Simulation summary

r2SCAN+rVV10 gives the band of the O-H stretch of OH bonded to Si (one mode per cell) at the reacting site after the step O-H* + SiH2I2 → O-SiH2I* + HI on α-cristobalite SiO₂(101) surface with 4.9 single silanol groups per nm² (lateral cell size 1.6 nm²) (remark: the product may have lower forms) a mean bond length ⟨r⟩ of the stretching bonds of 0.960 Å and a Cartesian interatomic force constant along the bond of 50.4 eV/Å².
rev-vdW-DF2 predicts that the band of the symmetric Ru-N stretch of NH2 bonded to two Ru (one mode per cell) at the reacting site before the step NH2* → NH* + H* (earlier: NH2 is adsorbed alone) on bare Ru(0001) (1.0 nm² cell) has a mean bond length ⟨r⟩ of the stretching bonds of 2.113 Å.
rev-vdW-DF2 gives the band of the Si-Si stretch of SiH3 bonded to Si (mixed with the Si-Si stretch of SiH2 bonded to two Si; motion of the slab's own bonds; one mode per cell) at the reacting site before the step Si2H5* → SiH* + SiH4(g) (at two bonded surface atoms (Si-Si2H5 and Si-H)) on H-terminated Si(110) (apart from the reaction site) (lateral cell size 1.3 nm²) a mean bond length ⟨r⟩ of the stretching bonds of 2.351 Å.